Simulation summary

| Formula | Space group | Theory | ⟨dNN⟩ for Nb [Å] |
|---|---|---|---|
| WNbVMoO₁₀ | Pmm2, no. 25 | DFT (PBEsol) | 1.825 |